Task: estimate the DFT (PBEsol) result for Pd9InSn2 (P-3m1).
Answer: K0 178 GPa

Task: estimate the BEEF-vdW result for AgScS2 (P-4m2).
Answer: K0 50 GPa

Q: What does DFT (PBEsol) give for AlInGaBAs4 (Pm)?
A: The K0 is 76 GPa.

Q: What does DFT (PBEsol) give for GaAl2P2Sb (I-4m2)?
A: The K0 is 73 GPa.

Q: What does DFT (PBEsol) give for CaLa2ZrO6 (R-3)?
A: The K0 is 100 GPa.

Q: What does DFT (PBEsol) give for BaMgNa2V2O8 (P-3)?
A: The K0 is 74 GPa.

Task: estimate the SevenNet-l3i5 (machine-learned potential) result for NbMoN (P4/nmm).
Answer: K0 272 GPa

Q: What does PET-OMAD-S (machine-learned potential) give for MgHg7SSe7 (P3m1)?
A: The K0 is 50 GPa.

Q: What does DFT (PBEsol) give for NaLi2Sb (R3m)?
A: The K0 is 19 GPa.

Q: What does PET-OMAD-S (machine-learned potential) give for InGaO3 II?
A: The K0 is 179 GPa.

Q: What does PET-OMAD-S (machine-learned potential) give for PdCu (R-3m)?
A: The K0 is 172 GPa.

Task: estimate the DFT-LDA result for BaCd2 (P6/mmm).
Answer: K0 24 GPa

Task: estimate the DFT (PBEsol) result for ScPdPtSn (F-43m).
Answer: K0 153 GPa

Task: estimate the DFT (PBEsol) result for In3AlAsSb3 (Amm2).
Answer: K0 48 GPa

Q: What does MACE-MPA-0 (machine-learned potential) give for PbZnSn2Se4 (Pmmm)?
A: The K0 is 50 GPa.

Q: What does DFT (PBEsol) give for Mg2SiGeAs4 (I-4)?
A: The K0 is 60 GPa.

Task: estimate the PET-OMAD-S (machine-learned potential) result for BaCaCu4Si4N2 (Cmmm).
Answer: K0 102 GPa

Q: What does PET-OMat-S (machine-learned potential) give for Ga2Al2Sb3As (Pmm2)?
A: The K0 is 50 GPa.

Q: What does PET-OMat-S (machine-learned potential) give for Al3Ga2PAs4 (Imm2)?
A: The K0 is 67 GPa.

Q: What does DFT (PBEsol) give for BaMg2PtAu (I4mm)?
A: The K0 is 60 GPa.

Q: What does rVV10 give for PNO2H6 (C2/m)?
A: The K0 is 21 GPa.

Task: estimate the MACE-MPA-0+D3(BJ) (machine-learned potential) result for Al3As2P (Imm2).
Answer: K0 94 GPa

Q: What does DFT (PBEsol) give for YNi3Zn2 (P6/mmm)?
A: The K0 is 138 GPa.

Task: estimate the DFT (PBEsol) result for Zn3In2Se6 (R3).
Answer: K0 43 GPa

Q: What does PET-MAD-S 1.6 (machine-learned potential) give for Y2LuRu2In (I4/mmm)?
A: The K0 is 89 GPa.

Task: estimate the SevenNet-0 (machine-learned potential) result for Sb2CrO2Se3 (I4/mmm).
Answer: K0 60 GPa

Q: What does PET-OMat-S (machine-learned potential) give for CrW2 (C2/m)?
A: The K0 is 266 GPa.

Q: What does SOGGA give for barium aluminum niobate (Fm-3m)?
A: The K0 is 175 GPa.

Task: estimate the rVV10 result for MgZnPb2Br8 (C2/m).
Answer: K0 20 GPa

Q: What does SevenNet-l3i5 (machine-learned potential) give for TaMo2SiC4 (P3m1) (remark: doubtful: it relaxed to a cell whose proportions differ from the given one's by over 8%)?
A: The K0 is 234 GPa.

Task: estimate the hybrid DFT (HSE06) result for MgZrAg (P63/mmc).
Answer: K0 77 GPa

Task: estimate the DFT (PBEsol) result for In2GaAsSb2 (Imm2).
Answer: K0 49 GPa